First-principles data

An O vacancy holding one H (charge 0; as H on metal; the missing O was bonded to 2 Ga and 1 Zn; nearest metals Ga at 1.7 Å, Zn at 2.0 Å, Ga at 2.8 Å, Ga at 3.3 Å and Ga at 3.3 Å) in amorphous In-Ga-Zn oxide (In:Ga:Zn = 1:3:2) was studied in DFT-r2SCAN (remark: not checked against measurements; a learned potential made the glass; it may ionize in a larger cell; this form is never the stable one in HSE06), where its RMS field spread σ_B of the whole In, Ga and H EPR hyperfine pattern about its center of gravity equals 80.1 mT, its rms width of the whole ESR spectrum from In, Ga and H hyperfine coupling with the dominant nucleus omitted equals 28.4 mT and its fractional spin participation ratio in a supercell of approximately 170 atoms equals 0.039.
An O vacancy (charge +1; the missing O was bonded to 1 In and 3 Zn; nearest metals Zn at 1.8 Å, Zn at 2.0 Å, Zn at 2.4 Å, In at 2.6 Å and Zn at 3.1 Å) in amorphous In-Zn oxide (In:Zn = 1:3) was studied in LAK on r²SCAN geometries (remark: not checked against measurements; a learned potential made the glass; it may ionize in a larger cell; this form is never the stable one in HSE06), where its RMS field spread σ_B of the whole In, Ga and H EPR hyperfine pattern about its center of gravity equals 13.2 mT, its rms width of the whole ESR spectrum from In, Ga and H hyperfine coupling with the dominant nucleus omitted equals 11.4 mT and its fractional spin participation ratio in a supercell of approximately 150 atoms equals 0.099.
An O vacancy holding one H (charge 0; as H on metal; the missing O was bonded to 3 In and 1 Ga; nearest metals In at 1.6 Å, Ga at 2.2 Å, In at 2.3 Å, In at 3.3 Å and Ga at 3.6 Å) in amorphous oxide of In and Ga in the atomic ratio 1:1 was studied in DFT-r2SCAN (remark: not checked against measurements; a learned potential made the glass; this form is never the stable one in HSE06), where its RMS field spread σ_B of the whole In, Ga and H EPR hyperfine pattern about its center of gravity equals 349.5 mT, its rms width of the whole ESR spectrum from In, Ga and H hyperfine coupling with the dominant nucleus omitted equals 76.1 mT and its fractional spin participation ratio in a supercell of approximately 180 atoms equals 0.040.
Within DFT-r2SCAN, an O vacancy (charge +1; the missing O was bonded to 3 In; nearest metals In at 1.9 Å, In at 2.0 Å, In at 2.2 Å, Zn at 3.1 Å and In at 3.2 Å) in glassy InGaZnO4 (remark: not checked against measurements; a learned potential made the glass; it may ionize in a larger cell; this form is never the stable one in HSE06) is found to have an RMS field spread σ_B of the whole In, Ga and H EPR hyperfine pattern about its center of gravity of 296.6 mT, an rms width of the whole ESR spectrum from In, Ga and H hyperfine coupling with the dominant nucleus omitted of 48.2 mT and a fractional spin participation ratio in a supercell of approximately 170 atoms of 0.059.
Within DFT-r2SCAN, an O vacancy (charge +1; the missing O was bonded to 3 In; nearest metals In at 2.0 Å, In at 2.1 Å, In at 2.5 Å, Zn at 3.4 Å and Ga at 3.5 Å) in In-Ga-Zn oxide (amorphous, 2:3:1 metal atomic ratio) (remark: not checked against measurements; a learned potential made the glass; this form is never the stable one in HSE06) is found to have an RMS field spread σ_B of the whole In, Ga and H EPR hyperfine pattern about its center of gravity of 280.6 mT, an rms width of the whole ESR spectrum from In, Ga and H hyperfine coupling with the dominant nucleus omitted of 98.0 mT and a fractional spin participation ratio in a supercell of approximately 170 atoms of 0.055.
Interstitial H (charge 0; as a hydroxyl; nearest metals Ga at 2.4 Å, Ga at 2.6 Å, Ga at 2.6 Å, Ga at 3.2 Å and Ga at 3.2 Å) in glassy Ga2O3 was studied in DFT-r2SCAN (remark: not checked against measurements; a learned potential made the glass; this form is never the stable one in HSE06), where its RMS field spread σ_B of the whole In, Ga and H EPR hyperfine pattern about its center of gravity equals 96.3 mT, its rms width of the whole ESR spectrum from In, Ga and H hyperfine coupling with the dominant nucleus omitted equals 12.2 mT and its fractional spin participation ratio in a supercell of approximately 180 atoms equals 0.029.
Within DFT-r2SCAN, an O vacancy (charge +1; the missing O was bonded to 1 In, 1 Ga and 1 Zn; nearest metals In at 2.2 Å, Ga at 2.5 Å, Zn at 2.6 Å, Zn at 2.7 Å and In at 3.4 Å) in amorphous In-Ga-Zn oxide (In:Ga:Zn = 3:2:1) (remark: not checked against measurements; a learned potential made the glass; it may ionize in a larger cell; this form is never the stable one in HSE06) is found to have an RMS field spread σ_B of the whole In, Ga and H EPR hyperfine pattern about its center of gravity of 357.3 mT, an rms width of the whole ESR spectrum from In, Ga and H hyperfine coupling with the dominant nucleus omitted of 74.4 mT and a fractional spin participation ratio in a supercell of approximately 170 atoms of 0.105.
An O vacancy (charge +1; the missing O was bonded to 2 In and 1 Ga; nearest metals Ga at 1.7 Å, In at 2.2 Å, In at 2.4 Å, Ga at 3.2 Å and Zn at 3.4 Å) in In-Ga-Zn oxide (amorphous, 3:1:2 metal atomic ratio) was studied in LAK on r²SCAN geometries (remark: not checked against measurements; a learned potential made the glass; it may ionize in a larger cell; this form is never the stable one in HSE06), where its RMS field spread σ_B of the whole In, Ga and H EPR hyperfine pattern about its center of gravity equals 97.6 mT, its rms width of the whole ESR spectrum from In, Ga and H hyperfine coupling with the dominant nucleus omitted equals 51.7 mT and its fractional spin participation ratio in a supercell of approximately 170 atoms equals 0.053.
Within HSE06 on r²SCAN geometries, interstitial H (charge 0; as H on metal; nearest metals Zn at 1.7 Å, In at 2.0 Å, Zn at 2.7 Å, In at 2.8 Å and Zn at 3.2 Å) in amorphous In-Ga-Zn oxide (In:Ga:Zn = 1:1:4) (remark: not checked against measurements; a learned potential made the glass; the structure isn't a minimum in HSE06; this form is never the stable one in HSE06) is found to have an RMS field spread σ_B of the whole In, Ga and H EPR hyperfine pattern about its center of gravity of 39.9 mT, an rms width of the whole ESR spectrum from In, Ga and H hyperfine coupling with the dominant nucleus omitted of 12.8 mT and a fractional spin participation ratio in a supercell of approximately 160 atoms of 0.057.
An O vacancy (charge +1; the missing O was bonded to 2 Ga and 1 Zn; nearest metals Ga at 1.5 Å, Ga at 1.6 Å, Zn at 3.0 Å, Zn at 3.1 Å and Zn at 3.5 Å) in amorphous In-Ga-Zn oxide (In:Ga:Zn = 1:3:6) was studied in DFT-r2SCAN (remark: not checked against measurements; a learned potential made the glass; this form is never the stable one in HSE06), where its RMS field spread σ_B of the whole In, Ga and H EPR hyperfine pattern about its center of gravity equals 66.6 mT, its rms width of the whole ESR spectrum from In, Ga and H hyperfine coupling with the dominant nucleus omitted equals 30.8 mT and its fractional spin participation ratio in a supercell of approximately 150 atoms equals 0.056.
An O vacancy holding one H (charge 0; as H on metal; the missing O was bonded to 2 In and 1 Zn; nearest metals In at 2.3 Å, Zn at 2.5 Å, Zn at 2.6 Å, In at 2.7 Å and In at 2.8 Å) in amorphous oxide of In and Zn in the atomic ratio 1:5 was studied in HSE06 on r²SCAN geometries (remark: not checked against measurements; a learned potential made the glass; the structure isn't a minimum in HSE06; this form is never the stable one in HSE06), where its RMS field spread σ_B of the whole In, Ga and H EPR hyperfine pattern about its center of gravity equals 266.6 mT, its rms width of the whole ESR spectrum from In, Ga and H hyperfine coupling with the dominant nucleus omitted equals 9.4 mT and its fractional spin participation ratio in a supercell of approximately 150 atoms equals 0.048.
Within DFT-r2SCAN, an O vacancy (charge +1; the missing O was bonded to 1 In, 2 Ga and 1 Zn; nearest metals Ga at 1.8 Å, Ga at 1.9 Å, In at 2.2 Å, Zn at 2.2 Å and In at 3.7 Å) in In-Ga-Zn oxide (amorphous, 2:1:1 metal atomic ratio) (remark: not checked against measurements; a learned potential made the glass; this form is never the stable one in HSE06) is found to have an RMS field spread σ_B of the whole In, Ga and H EPR hyperfine pattern about its center of gravity of 79.9 mT, an rms width of the whole ESR spectrum from In, Ga and H hyperfine coupling with the dominant nucleus omitted of 32.5 mT and a fractional spin participation ratio in a supercell of approximately 170 atoms of 0.092.